DFT results

monoclinic ordered Rb$_{0.5}$K$_{0.5}$GeH$_{3}$ (space group Pm, No. 6) by HSE => VRH shear modulus G 6.40 GPa, Young's modulus (Voigt–Reuss–Hill average) 15.98 GPa, formation energy referenced to the P21/m phases of KGeH$_{3}$ and RbGeH$_{3}$ 1.960 meV per atom, ν$_{H}$ 0.249, polycrystalline longitudinal elastic wave velocity v$_{l}$ 2.777 km/s, aggregate shear-wave velocity V$_{S}$ 1.605 km/s
KOsOBr4, Sr substituting for K in a sheet, 1 in 4 by HSE (remark: doubtful: this k-mesh is coarse for a metal) => work function φ 6.75 eV
orthorhombic Nb$_{3}$N (space group Pnma, No. 62), (001) slab, 8.1 Å film by r2SCAN+SOC => work function φ 3.54 eV
L12 Fe$_{3}$Ge, Cd on the Fe site (CdFe), 1 in 24 by GGA-PBEsol => a 3.608 angstrom, mean dopant–neighbour distance over the 12 closest atoms 2.641 angstrom, volume change per atom 2.006 %
trigonal Mg$_{3}$RuZn$_{8}$ (space group P3m1, No. 156), Cu on the Mg site (CuMg) (next to 1 Mg, 3 Ru and 12 Zn), 1 in 9 by WC (remark: doubtful: it includes the strain energy of another functional's geometry) => substitution energy 1.14 eV
tetragonal Hf$_{2}$SnSb$_{3}$ (space group P$\bar{4}$m2, No. 115) by BLYP => DOS near E$_{F}$ (about ±0.4 eV) 0.358 states/eV per atom
orthorhombic BaMgAuGa$_{2}$ (space group Imm2, No. 44), (100) slab, 11.1 Å film by MS2 (remark: doubtful: it includes the strain energy of another functional's geometry) => surface energy per unit area 0.92 J/m^2
orthorhombic ordered InAs$_{0.2}$Sb$_{0.8}$ (space group Imm2, No. 44) by PET-OMat-S+D3(BJ) (machine-learned potential) => VRH shear modulus G 18.56 GPa, Young's modulus (Voigt–Reuss–Hill average) 48.68 GPa, ν$_{H}$ 0.311, empirical-model Hv 2.803 GPa, polycrystalline longitudinal elastic wave velocity v$_{l}$ 3.476 km/s, aggregate shear-wave velocity V$_{S}$ 1.820 km/s
monoclinic Ga$_{2}$SSe$_{2}$ (space group Cc, No. 9), neutral missing Se atom (VSe) (site 1 of 2), 30-atom cell, from the pure elements by optB88-vdW (remark: doubtful: it includes the strain energy of another functional's geometry) => E$_{form}$ 2.38 eV
orthorhombic Co$_{2}$PtCu$_{2}$ (space group Immm, No. 71), (110) slab, 4.2 Å film by PBEsol+DMFT => largest long-lived d-shell local moment in the paramagnetic state 1.463 μ_B, instantaneous d-shell moment (maximum over sites) 1.822 μ_B, effective mass enhancement 3.966
monoclinic PtNiSb$_{4}$ (space group P2/m, No. 10) by HSE => DOS near E$_{F}$ (about ±0.4 eV) 0.278 states/eV per atom
Pd6NiIn5 (space group Immm), (001) surface, 12.9 Å film by r²SCAN => DOS near E$_{F}$ (about ±0.2 eV) 0.460 states/eV per atom
monoclinic HfLiAu$_{3}$Hg (space group Cm, No. 8) by vdW-DF-cx => DOS near E$_{F}$ (about ±0.4 eV) 0.366 states/eV per atom
cubic ScTaRuIr (space group F$\bar{4}$3m, No. 216), Mo on the Ta site (MoTa), 1 in 8 by r²SCAN => DOS near E$_{F}$ (about ±0.4 eV) 0.789 states/eV per atom
tetragonal Ti$_{4}$MoIr$_{5}$ (space group P4/mmm, No. 123), (110) slab, 8.1 Å film by N12 => work function φ 4.00 eV
Fe$_{2}$Pd$_{3}$Ni, (100)-oriented slab, about 12 Å thick ({112} on the underlying tetragonal axes), with Ru for the outermost Fe by r²SCAN => work function φ 4.33 eV
Ta4Nb (space group I4/m), (001) surface, 11.5 Å film by r²SCAN => DOS near E$_{F}$ (about ±0.2 eV) 0.984 states/eV per atom
C49 ZrSi$_{2}$, Mn on the Si site (MnSi) (next to 2 Si and 6 Zr), 1 in 36 by rMS-RPBEl => DOS near E$_{F}$ (about ±0.4 eV) 0.240 states/eV per atom, spin polarization near E$_{F}$ 1.47 %, net μ$_{spin}$ per cell 3.75 μ_B, highest spin magnetic moment among all atomic sites 3.381 μ_B
orthorhombic TaNb$_{2}$W$_{2}$Mo (space group Amm2, No. 38), (010) slab, 6.8 Å film by HSE => work function φ 4.82 eV
orthorhombic ordered Hf$_{1.5}$Zr$_{2.5}$InBi (space group Imm2, No. 44) by vdW-DF-C09 => computed band gap 0.00 eV
CoNi$_{2}$Al$_{2}$, (001)-oriented slab, about 7 Å thick (on the ordered crystal's own axes) by GGA-PBEsol => a 2.797 angstrom, average nearest-neighbor distance 2.416 angstrom, z$_{max}$ − z$_{min}$ of the atomic positions 5.663 angstrom
tetragonal Co$_{3}$NiSi$_{8}$ (space group P4/mmm, No. 123), Al on the Co site (AlCo) (site 1 of 2), 1 in 12 by DFT-LDA (remark: doubtful: it includes the strain energy of another functional's geometry) => substitution energy 3.29 eV
Zn7S2Te5 (space group R3m) by Stillinger-Weber (force field) => bulk elastic modulus 78 GPa
CaCo4P2 (space group P42/mnm) by r2SCAN+rVV10 (remark: doubtful: a missing or small moment may come from starting with too little spin, or none) => DOS near E$_{F}$ (about ±0.4 eV) 0.829 states/eV per atom